First-principles data

1. cubic In2O3, point defect Zn_In, charge +1, spin 1, on the In site with 6 O at a mean 2.19 Å, about C2 symmetry, nucleus: In with 6 O at 2.13 to 2.29 Å, 4.79 Å from the atom with the most spin, mean of 2 alike: DD-PBE0 on HSE06 geometries (remark: a lower, rearranged state exists; the isotropic part lacks core polarization) ¹¹⁵In isotropic hyperfine constant -24.4 MHz, ¹¹⁵In dipolar hyperfine coupling T (A∥ = A_iso + 2T) 0.80 MHz